{"formula": "tetragonal ScZrN2", "sg": "P4/mmm, #123", "case": "spin-orbit: if heavy", "xc": "DFT-r2SCAN", "phonon-limited resistivity at 300 K along the best direction [μΩ cm]": 10.12, "ratio of the highest to the lowest resistivity by direction": 1.09, "phonon-limited resistivity at 77 K by Ziman's formula in r2SCAN, with any correction for spin-orbit coupling [μΩ cm]": 0.56, "rise of the phonon-limited resistivity with temperature at 300 K in r2SCAN, with any correction for spin-orbit coupling [% per K]": 0.482, "Drude lifetime of the electrons at 300 K in r2SCAN, with any correction for spin-orbit coupling [fs]": 10.3, "plasma energy in r2SCAN, with any correction for spin-orbit coupling [eV]": 6.65}
{"formula": "Sc3P2S", "sg": "P63/mmc", "xc": "DFT-PBEsol", "phonon-limited resistivity at 300 K along the best direction [μΩ cm]": 11.50, "ratio of the highest to the lowest resistivity by direction": 9.85, "phonon-limited resistivity at 77 K by Ziman's formula [μΩ cm]": 1.34, "rise of the phonon-limited resistivity with temperature at 300 K [% per K]": 0.410, "Drude lifetime of the electrons at 300 K [fs]": 25.4, "plasma energy in PBEsol [eV]": 3.43}
{"formula": "trigonal LiCa2C12As", "sg": "P-3m1, #164", "xc": "DFT-r2SCAN", "phonon-limited resistivity at 300 K along the best direction [μΩ cm]": 4.49, "ratio of the highest to the lowest resistivity by direction": 22.34, "phonon-limited resistivity at 77 K by Ziman's formula in r2SCAN [μΩ cm]": 0.50, "rise of the phonon-limited resistivity with temperature at 300 K in r2SCAN [% per K]": 0.657, "Drude lifetime of the electrons at 300 K in r2SCAN [fs]": 35.8, "plasma energy in r2SCAN [eV]": 4.55}
{"formula": "tetragonal CoNi3Be5", "sg": "I4mm, #107", "xc": "DFT-PBEsol", "phonon-limited resistivity at 300 K along the best direction [μΩ cm]": 9.47, "ratio of the highest to the lowest resistivity by direction": 1.47, "phonon-limited resistivity at 77 K by Ziman's formula [μΩ cm]": 0.85, "rise of the phonon-limited resistivity with temperature at 300 K [% per K]": 0.447, "Drude lifetime of the electrons at 300 K [fs]": 22.1, "plasma energy in PBEsol [eV]": 4.57}
{"formula": "Y2Au3Al5", "sg": "Ibam", "xc": "DFT-r2SCAN", "phonon-limited resistivity at 300 K along the best direction [μΩ cm]": 25.70, "ratio of the highest to the lowest resistivity by direction": 1.16, "phonon-limited resistivity at 77 K by Ziman's formula in r2SCAN [μΩ cm]": 4.52, "rise of the phonon-limited resistivity with temperature at 300 K in r2SCAN [% per K]": 0.366, "Drude lifetime of the electrons at 300 K in r2SCAN [fs]": 12.1, "plasma energy in r2SCAN [eV]": 3.86}
{"formula": "hexagonal PdZn5", "sg": "P-62m, #189", "xc": "DFT-r2SCAN", "phonon-limited resistivity at 300 K along the best direction [μΩ cm]": 5.59}
{"formula": "trigonal MgZr2H6", "sg": "P-3m1, #164", "xc": "DFT-PBEsol", "phonon-limited resistivity at 300 K along the best direction [μΩ cm]": 19.13, "ratio of the highest to the lowest resistivity by direction": 437.87, "phonon-limited resistivity at 77 K by Ziman's formula [μΩ cm]": 4.49, "rise of the phonon-limited resistivity with temperature at 300 K [% per K]": 0.389, "Drude lifetime of the electrons at 300 K [fs]": 22.3, "plasma energy in PBEsol [eV]": 2.76}
{"formula": "NiAs-type CrTe", "xc": "DFT-PBEsol", "phonon-limited resistivity at 300 K along the best direction [μΩ cm]": 23.59, "mean spin polarisation of a current that phonons alone scatter [%]": 6, "size of the mean spin polarisation of a current that phonons alone scatter [%]": 6, "largest spin polarisation along any direction of a current that phonons alone scatter [%]": 12}
{"formula": "MnAg3", "sg": "Imma", "xc": "DFT-PBEsol", "phonon-limited resistivity at 300 K along the best direction [μΩ cm]": 10.51, "size of the mean spin polarisation of a current that phonons alone scatter [%]": 0.00, "largest spin polarisation along any direction of a current that phonons alone scatter [%]": 0.00}
{"formula": "ThCr2Si2-type ScCo2Si2", "xc": "DFT-r2SCAN", "phonon-limited resistivity at 300 K along the best direction [μΩ cm]": 9.02, "ratio of the highest to the lowest resistivity by direction": 2.08, "phonon-limited resistivity at 77 K by Ziman's formula in r2SCAN [μΩ cm]": 1.38, "rise of the phonon-limited resistivity with temperature at 300 K in r2SCAN [% per K]": 0.402, "Drude lifetime of the electrons at 300 K in r2SCAN [fs]": 20.6, "plasma energy in r2SCAN [eV]": 4.15}
{"formula": "VFe9Co2Si4", "sg": "R-3m", "xc": "DFT-PBEsol", "phonon-limited resistivity at 300 K along the best direction [μΩ cm]": 20.97, "mean spin polarisation of a current that phonons alone scatter [%]": -9, "size of the mean spin polarisation of a current that phonons alone scatter [%]": 9, "largest spin polarisation along any direction of a current that phonons alone scatter [%]": 11}
{"formula": "orthorhombic Sc2ZnGa3Al9Si", "sg": "Pmmm, #47", "xc": "DFT-r2SCAN", "phonon-limited resistivity at 300 K along the best direction [μΩ cm]": 10.60, "ratio of the highest to the lowest resistivity by direction": 1.89, "phonon-limited resistivity at 77 K by Ziman's formula in r2SCAN [μΩ cm]": 1.55, "rise of the phonon-limited resistivity with temperature at 300 K in r2SCAN [% per K]": 0.382, "Drude lifetime of the electrons at 300 K in r2SCAN [fs]": 9.8, "plasma energy in r2SCAN [eV]": 6.30}
{"formula": "orthorhombic MgRhAl4", "sg": "Pmma, #51", "case": "spin-orbit: if heavy", "xc": "DFT-r2SCAN", "phonon-limited resistivity at 300 K along the best direction [μΩ cm]": 10.54, "ratio of the highest to the lowest resistivity by direction": 2.42, "phonon-limited resistivity at 77 K by Ziman's formula in r2SCAN, with any correction for spin-orbit coupling [μΩ cm]": 2.14, "rise of the phonon-limited resistivity with temperature at 300 K in r2SCAN, with any correction for spin-orbit coupling [% per K]": 0.381, "Drude lifetime of the electrons at 300 K in r2SCAN, with any correction for spin-orbit coupling [fs]": 14.5, "plasma energy in r2SCAN, with any correction for spin-orbit coupling [eV]": 4.49}
{"formula": "hexagonal Sc3TaN4", "sg": "P63/mmc, #194", "xc": "DFT-PBEsol", "phonon-limited resistivity at 300 K along the best direction [μΩ cm]": 18.92, "ratio of the highest to the lowest resistivity by direction": 1.17, "phonon-limited resistivity at 77 K by Ziman's formula [μΩ cm]": 0.77, "rise of the phonon-limited resistivity with temperature at 300 K [% per K]": 0.553, "Drude lifetime of the electrons at 300 K [fs]": 55.8, "plasma energy in PBEsol [eV]": 2.10}
{"formula": "rhombohedral Hf2HgC", "sg": "R-3m, #166", "xc": "DFT-r2SCAN", "phonon-limited resistivity at 300 K along the best direction [μΩ cm]": 19.19, "ratio of the highest to the lowest resistivity by direction": 2.31, "phonon-limited resistivity at 77 K by Ziman's formula in r2SCAN [μΩ cm]": 4.24, "rise of the phonon-limited resistivity with temperature at 300 K in r2SCAN [% per K]": 0.379, "Drude lifetime of the electrons at 300 K in r2SCAN [fs]": 11.3, "plasma energy in r2SCAN [eV]": 4.28}
{"formula": "tetragonal NbZn2Ga", "sg": "P4/mmm, #123", "xc": "DFT-PBEsol", "phonon-limited resistivity at 300 K along the best direction [μΩ cm]": 6.65, "ratio of the highest to the lowest resistivity by direction": 1.11, "phonon-limited resistivity at 77 K by Ziman's formula [μΩ cm]": 0.87, "rise of the phonon-limited resistivity with temperature at 300 K [% per K]": 0.373, "Drude lifetime of the electrons at 300 K [fs]": 28.4, "plasma energy in PBEsol [eV]": 5.01}
{"formula": "B2 RuSi", "xc": "DFT-PBEsol", "phonon-limited resistivity at 300 K along the best direction [μΩ cm]": 4.17, "ratio of the highest to the lowest resistivity by direction": 1.00, "phonon-limited resistivity at 77 K by Ziman's formula [μΩ cm]": 0.56, "rise of the phonon-limited resistivity with temperature at 300 K [% per K]": 0.385, "Drude lifetime of the electrons at 300 K [fs]": 35.9, "plasma energy in PBEsol [eV]": 5.72}
{"formula": "tetragonal MnFeCo4GaSi", "sg": "P4/mmm, #123", "xc": "DFT-PBEsol", "phonon-limited resistivity at 300 K along the best direction [μΩ cm]": 10.15, "mean spin polarisation of a current that phonons alone scatter [%]": 80, "size of the mean spin polarisation of a current that phonons alone scatter [%]": 80, "largest spin polarisation along any direction of a current that phonons alone scatter [%]": 81}
{"formula": "rhombohedral Y2N", "sg": "R-3m, #166", "xc": "DFT-r2SCAN", "phonon-limited resistivity at 300 K along the best direction [μΩ cm]": 34.68}
{"formula": "trigonal TiAg7Cd3Al3B4", "sg": "P3m1, #156", "case": "spin-orbit: if heavy", "xc": "DFT-r2SCAN", "phonon-limited resistivity at 300 K along the best direction [μΩ cm]": 12.95, "ratio of the highest to the lowest resistivity by direction": 2.48, "phonon-limited resistivity at 77 K by Ziman's formula in r2SCAN, with any correction for spin-orbit coupling [μΩ cm]": 2.24, "rise of the phonon-limited resistivity with temperature at 300 K in r2SCAN, with any correction for spin-orbit coupling [% per K]": 0.403, "Drude lifetime of the electrons at 300 K in r2SCAN, with any correction for spin-orbit coupling [fs]": 12.5, "plasma energy in r2SCAN, with any correction for spin-orbit coupling [eV]": 4.91}
{"formula": "orthorhombic MgCu2Ge", "sg": "Cmcm, #63", "xc": "DFT-PBEsol", "phonon-limited resistivity at 300 K along the best direction [μΩ cm]": 7.43, "ratio of the highest to the lowest resistivity by direction": 3.53, "phonon-limited resistivity at 77 K by Ziman's formula [μΩ cm]": 2.03, "rise of the phonon-limited resistivity with temperature at 300 K [% per K]": 0.354, "Drude lifetime of the electrons at 300 K [fs]": 12.0, "plasma energy in PBEsol [eV]": 6.06}
{"formula": "tetragonal Ir5Sn6Bi", "sg": "I4mm, #107", "xc": "DFT-r2SCAN", "phonon-limited resistivity at 300 K along the best direction [μΩ cm]": 58.09}